Simulation summary

* amorphous In-Ga-Zn-O (In:Ga:Zn = 3:2:1), In atom (bonded to 5 O; 3.67 Å from the defect) at interstitial H (charge +1; as a hydroxyl; nearest metals In at 2.5 Å, Zn at 2.5 Å, Zn at 2.8 Å, In at 2.9 Å and In at 3.0 Å): LAK on r²SCAN geometries (remark: such values missed their lab check, which had only other elements; a learned potential made the glass) quadrupole coupling C_Q of ¹¹⁵In -229 MHz
* amorphous In-Ga mixed oxide with a molar In-to-Ga ratio of 1:1, In atom (with a share of the trapped electrons; neighbours O at 2.07, 2.18, 2.28 and 2.38 Å; nearest metal Ga at 2.72 Å; 1.48 Å from the defect) at an O vacancy holding one H (charge -1; as H on metal; the missing O was bonded to 1 In and 3 Ga; nearest metals In at 1.5 Å, Ga at 1.7 Å, Ga at 2.1 Å, Ga at 2.7 Å and Ga at 3.0 Å): r2SCAN meta-GGA (remark: such values missed their lab check, which had only other elements; a learned potential made the glass; metals trap two of the electrons, and in HSE06 such forms are almost never as stable as charge +1; includes a lasting rearrangement of the glass) quadrupole coupling C_Q of ¹¹⁵In -399 MHz, field-gradient asymmetry η 0.71
* amorphous In-Ga oxide (In:Ga = 3:1), In atom (neighbours O at 2.07, 2.11, 2.15, 2.18, 2.26 and 2.40 Å; nearest metal In at 3.16 Å; 3.19 Å from the defect) at interstitial H (charge +1; as a hydroxyl; nearest metals In at 2.5 Å, In at 2.7 Å, In at 2.9 Å, In at 3.2 Å and In at 3.3 Å): LAK on r²SCAN geometries (remark: such values missed their lab check, which had only other elements; a learned potential made the glass) quadrupole coupling C_Q of ¹¹⁵In 194 MHz, field-gradient asymmetry η 0.73
* amorphous In-Zn mixed oxide with a molar In-to-Zn ratio of 2:1, In atom (bonded to 6 O; 3.34 Å from the defect) at interstitial H (charge -1; as a hydroxyl; nearest metals In at 2.4 Å, In at 2.7 Å, In at 2.7 Å, In at 3.3 Å and In at 3.4 Å): HSE06 on r²SCAN geometries (remark: such values missed their lab check, which had only other elements; a learned potential made the glass; it may ionize in a larger cell; metals trap two of the electrons, and in HSE06 such forms are almost never as stable as charge +1) quadrupole coupling C_Q of ¹¹⁵In 224 MHz